Computed values

Formula & Space group & Theory & Remark & Energy of mixing from MnPt8 and MnAg8 in the I4/mmm structure [meV/atom] \\
\hline
Pt2Ag6Mn & Immm & r2SCAN & doubtful: it includes the strain energy of another functional's geometry & -15.12 \\